c-BP, yttrium replacing boron (Y(B)) by r2SCAN -> nearest-neighbor Y-P distance (charge state +2) 2.41 angstrom, Δr(Y) from the lattice site, q = +2 0.81 angstrom, nearest-neighbor Y-P distance (charge state +1) 2.42 angstrom, Δr(Y) from the lattice site, q = +1 0.82 angstrom, nearest-neighbor Y-P distance (charge state 0) 2.46 angstrom, Δr(Y) from the lattice site, q = 0 0.81 angstrom